Calculated properties

With MS1, we obtain for MgZnSn2P4O16 (space group C2/m) (remark: doubtful: it includes the strain energy of another functional's geometry) an energy of mixing from MgSnP2O8 and ZnSnP2O8 in the C2/m structure of 0.887 meV/atom.
Calculations on the (100) surface plane of MgCdZn4O6 (space group C2/m) (19.5 Å thick film) with r²SCAN yield a computed band gap of 1.35 eV.
With PET-OMAD-S (machine-learned potential), we obtain for a neutral Al vacancy (site 1 of 6) in WAl3 (space group C2/m) (32-atom cell, W-rich) (remark: doubtful: the cell isn't fully relaxed) a formation energy of 1.72 eV.
With GGA-PBEsol, we obtain for the (110) surface of LiCdBO3 (space group P-1) (4.4 Å film) an electron affinity of 2.86 eV.
Calculations on a neutral vacancy on the Al sublattice (V_Al) (site 3 of 4) in Sc2GaAl5N8 (space group Cm) (supercell size: 32 atoms) with r²SCAN (remark: doubtful) yield a computed gap between filled and empty levels of 0.468 eV.
Calculations on the (010) surface plane of Rh5Cu (space group C2/m) (7.5 Å thick film) with r²SCAN+D3(BJ)-ATM yield a surface energy of 2.70 J/m2.
Calculations on the (11-20) surface plane of In2CoNiSb2 (space group R3m) (8.7 Å thick film) with HSE yield a work function of 4.57 eV.
Calculations on Ta3MnRu2 (space group P4/mmm) with MACE-MPA-0 (machine-learned potential) yield an elastic constant C44 of 63.52 GPa, a Poisson's ratio (Hill average) of 0.366, a longitudinal speed of sound in a polycrystal of 4.507 km/s, a transverse speed of sound in a polycrystal of 2.075 km/s and an elastic Debye temperature of 280.2 K.
Calculations on neutral Co on the Cu site (Co_Cu) (site 4 of 5) in Co2NiCu5 (space group Pmm2) (supercell size: 32 atoms) with GGA-PBEsol yield a density of states within about 0.4 eV of the Fermi level of 0.832 states/eV per atom, a spin polarisation near the Fermi level of -50.63 %, a net spin moment of the cell of 15.3 μB and a largest spin moment on one atom of 1.619 μB.
Calculations on Se on the As site (Se_As) (site 3 of 3) in Al5BN3As3 (space group P3m1) (substitution level 1/12) with r²SCAN yield a density of states within about 0.4 eV of the Fermi level of 0.102 states/eV per atom.
With sX-LDA, we obtain for PdSiS3 (space group C2/m) a median energy of the optical transitions of 6.199 eV.
Calculations on the (11-20) surface plane of RuNi3Cu2 (space group P3m1) (5.1 Å thick film) with HSE yield a density of states within about 0.2 eV of the Fermi level of 0.315 states/eV per atom, a spin polarisation near the Fermi level of -0.28 % and a largest spin moment on one atom of 1.664 μB.
Calculations on Cr2Rh5 (space group C2/c) with MACE-MPA-0 (machine-learned potential) yield a bulk modulus of 230 GPa.
With GGA-PBEsol, we obtain for CaPd2Sn (space group Pmmn) a density of states within about 0.2 eV of the Fermi level of 0.418 states/eV per atom.
With HSE, we obtain for the (100) surface of Ti5Cu (space group Cmmm) (8.0 Å film) a density of states within about 0.2 eV of the Fermi level of 0.851 states/eV per atom.
Calculations on a thin film exposing the (001) face of Fe2Pd6Ag (~8 Å thick, indexed on the ordered crystal's axes, outermost Fe replaced by Mn) with r²SCAN yield a computed band gap of 0.00 eV.
With BEEF-vdW, we obtain for a neutral Ni-on-Li antisite in LiNiF3 (space group R-3) (40-atom cell, from the pure elements) (remark: doubtful: it includes the strain energy of another functional's geometry) a formation energy of 5.26 eV.
Calculations on the (11-20) surface plane of Ni3Ag3Sn2 (space group R-3m) (8.7 Å thick film) with HSE yield a computed band gap of 0.00 eV.
Calculations on the (100) surface plane of SrInP (space group P4/nmm) (10.7 Å thick film) with TM yield a work function of 3.55 eV.
With MACE-MPA-0 (machine-learned potential), we obtain for Sc3ZrO (space group Cm) a bulk modulus of 89 GPa.
Calculations on MgY2AlN (space group P4/mmm) with r²SCAN yield a lattice constant a of 4.798 Å and a lattice constant c of 4.294 Å.
Calculations on Ge substituting for Si (5-fold site) in SrCuSi3 (space group I4mm) (1 in 27) with r²SCAN+D3(BJ)-ATM yield a substitution energy of 0.04 eV.
With GGA-PBEsol, we obtain for the (001) surface plane of SrBiBS4 (space group C2/m) (14.6 Å thick film) an electron affinity of 4.05 eV.
With MS0, we obtain for Hf on the Zr site (Hf_Zr) (site 2 of 2) in Zr2Ta2WC5 (space group Cm) (substitution level 1/6) a density of states within about 0.4 eV of the Fermi level of 0.281 states/eV per atom.
Calculations on TiMn3Co4 (space group Im-3m) with PET-OMat-S (machine-learned potential) yield a bulk modulus of 175 GPa.
Calculations on the (110) surface plane of AuAlS2 (space group P2/c) (6.3 Å thick film) with HSE yield a mean distance to the nearest neighbour of 2.257 Å, a distance between the film's outermost nuclei of 9.382 Å and a shortest distance between two atoms of 2.185 Å.
With r²SCAN+D3(BJ), we obtain for a 2D form of Ta2CSb2 (space group R-3m) (1-layer) a density of states within about 0.2 eV of the Fermi level of 0.412 states/eV per atom.
Calculations on the (010) surface plane of Ti5Sb (space group Cmmm) (13.0 Å thick film) with SCAN+rVV10 yield a computed band gap of 0.00 eV.
With r²SCAN, we obtain for Sb on the Te site (Sb_Te) (site 7 of 8) in Hg10SSeTe8 (space group P1) (substitution level 1/16) a lattice constant a of 4.562 Å, a lattice constant b of 7.909 Å, a lattice constant c of 18.92 Å, a mean distance from the doped site to its 4 nearest neighbours of 2.731 Å and a change in volume per atom of -0.327 %.
Calculations on Ga substituting for Mo in TaWMo2Se8 (space group Imm2) (1 in 4) with rev-vdW-DF2 (remark: doubtful: it includes the strain energy of another functional's geometry) yield a substitution energy of 3.50 eV.
Calculations on a neutral H interstitial in Ca2Ir4ZnGa3 (space group P-4m2) (40-atom cell) with mBEEF yield a density of states within about 0.4 eV of the Fermi level of 0.371 states/eV per atom.
With OFR2, we obtain for a neutral V-on-Ta antisite (site 3 of 5) in Ta5VC3 (space group P3m1) (36-atom cell, from the pure elements) (remark: doubtful: it includes the strain energy of another functional's geometry) a formation energy of 0.41 eV.